Computed values

hydrogen interstitial near the heterointerface of an amorphous SiO2 film on amorphous InGaZnO4, 6.0 Å into the amorphous SiO2 from interface 2, bonded to 1 O at charge +1, bonded to 1 Si at charge -1 by hybrid DFT (HSE06) (remark: one site in one model; one charge is only metastable; its depth differs with its charge; this method missed its lab check; includes rebonding) => vertical level above valence band of amorphous InGaZnO4 (charge -1 to 0) 0.54 eV, relaxation energy after the vertical transition (charge -1 to 0) 2.56 eV, mass-weighted displacement ΔQ between the charge states (0/-1) 6.8 amu^½ Å
hydrogen interstitial near the heterointerface of an amorphous Al2O3 film on amorphous InGaZnO4, 4.5 Å into the amorphous InGaZnO4 from interface 1, bonded to 1 O at charge +1, bonded to 1 Ga at charge -1 by hybrid DFT (HSE06) (remark: one site in one model; one charge is only metastable; the H stays a proton, with its electrons on the stack's own atoms; its depth differs with its charge; this method missed its lab check; includes rebonding) => vertical level above valence band of amorphous InGaZnO4 (charge 0 to +1) 1.65 eV, relaxation energy after the vertical transition (charge 0 to +1) 2.57 eV, mass-weighted displacement ΔQ between the charge states (+1/0) 17.1 amu^½ Å